Simulation summary

Crystal; Symmetry; Case; experiment; Theory; Result
Rh5Au; P4/mmm, No. 123; on the lattice of Pt5Au; -; DFT-PBEsol; lowest zone-center optical phonon frequency (negative if imaginary) 61.04 1/cm
Zr2NbN3; P-3m1, No. 164; -; -; DFT (LDA); volume per atom 11 Å³/atom
Ag2SnGeTe4; Fmm2, No. 42; -; -; r2SCAN+D3(BJ); calculated bandgap energy 0.0 eV
strontium hafnate; R-3c, No. 167; on the lattice of SrTiO3; unstrained SrHfO3 (cubic perovskite, Pm-3m): band gap 6.1 eV; WC; calculated bandgap energy 4.4 eV